crystal  symmetry  theory  real part of the dielectric constant at a wavelength of 633 nm  imaginary part of the dielectric function at 633 nm
Mn4GeSiC2  P-6m2, No. 187  r2SCAN  6.8  31